| Compound | Space group | Functional | Result |
|---|---|---|---|
| Ta-Nb-Ir compound Ta3Nb3Ir2 | R32 | r2SCAN | density of states at the Fermi level with spin-orbit coupling 0.41 per eV per atom; E_coh (SOC) 7.33 eV per atom |
| In-Bi compound InBi | Immm | r²SCAN+rVV10 | In 5s partial density of states at the Fermi level per eV per In atom 0.14; In 5p partial density of states at the Fermi level per eV per In atom 0.22; Bi 6s partial density of states at the Fermi level per eV per Bi atom 0.036; Bi 6p partial density of states at the Fermi level per eV per Bi atom 0.41 |
| Cs3K2NpO6 | C2/m | r²SCAN shifted to the HSE06 gap + spin-orbit coupling | static refractive index n(0) 1.84; electronic dielectric constant 3.38; real part of the complex refractive index at 589 nm 1.89; optical anisotropy Δn in the long-wavelength limit 0.030; birefringence at a wavelength of 589 nm 0.036; Abbe number 23 |
| SrRh3Si2 (strontium rhodium silicide) | P6/mmm | r2SCAN | real part of the relative permittivity at 633 nm -3.9; imaginary permittivity ε″ at 633 nm 15 |